Simulation summary

Within DFT (PBEsol), a (010)-oriented surface of monoclinic Sc3SiSe2 (C2/c) (11.4 Å film) is found to have an electronic density of states near the Fermi level (within about 0.2 eV) of 0.561 states/eV per atom. Mg substituting for Mo in MoAl5 (R-3c) (1 in 8) was studied in r2SCAN+D3(BJ)-ATM+SOC, where its electronic density of states near the Fermi level (within about 0.4 eV) equals 0.287 states/eV per atom. A (11-20)-oriented surface of trigonal SrYZn2Ga2 (P-3m1) (4.4 Å film) was studied in r2SCAN+SOC, where its vacuum work function equals 3.44 eV. A (10-10)-oriented surface of hexagonal UHg2 (P6/mmm) (8.8 Å film) was studied in DFT (r2SCAN) (remark: doubtful: it includes the strain energy of another functional's geometry), where its γ_surf equals 0.95 J/m2. Within HISS, hexagonal Mn5Ir (P-62m) is found to have a computed band gap E_g of 0.00 eV. Within DFT (r2SCAN), a (100)-oriented surface of tetragonal YCoSi (P4/nmm) (9.8 Å film) is found to have a vacuum work function of 3.34 eV. Within r2SCAN+D3(BJ)+SOC, a neutral silver antisite on the gold site (Ag_{Au}) (next to 2 Pd and 6 Sn) in trigonal Pd3Au4AgSn8 (P-3m1) (48-atom cell, from the pure elements) (remark: doubtful: it includes the strain energy of another functional's geometry) is found to have an E_f of 0.53 eV. A neutral Si vacancy (3-fold site) in Si6C5Ge (C222) (48-atom cell) was studied in r2SCAN+D3(BJ) (remark: doubtful: the cell isn't fully relaxed), where its computed maximum bandgap in the neighbourhood of the Fermi energy equals 0.719 eV and its computed ε(lowest unoccupied) − ε(highest occupied) equals 0.719 eV. Within hybrid DFT (HSE06), tetragonal Sc3CoCu2 (P4/mmm) is found to have an electronic density of states near the Fermi level (within about 0.4 eV) of 0.530 states/eV per atom, a DOS spin polarization near E_F of 6.80 % and a maximum local spin moment of 1.621 μ_B. Within DFT-LDA, a molybdenum dopant on a selenium site (Mo_{Se}) in beta-InSe (1 in 16) (remark: doubtful: it includes the strain energy of another functional's geometry) is found to have a ΔE_sub of 5.34 eV. Within hybrid DFT (HSE06), a carbon dopant on a nitrogen site (C_{N}) (next to 1 Hf, 4 Nb and 1 Ti) in tetragonal HfTi2NbN4 (P4mm) (1 in 16) is found to have an electronic density of states near the Fermi level (within about 0.4 eV) of 0.315 states/eV per atom. Within hybrid DFT (HSE06), orthorhombic MgAu2Zn (Immm) is found to have a computed band gap E_g of 0.00 eV.